Computed values

According to MACE-MPA-0+D3(BJ) (machine-learned potential), a neutral Mg-on-Zn antisite (site 1 of 2) in MgZnO2 in P-3m1 (48-atom cell, from the pure elements) has a ΔEf of -3.01 eV.
According to GGA-PBE, a neutral missing aluminum atom (v(Al)) in alpha-NaAlO2 (+1.2% biaxial epitaxial strain on (0001) (ordered-phase indexing), 28-atom simulation cell, elemental phases as reference) has a ΔEf of 11.23 eV.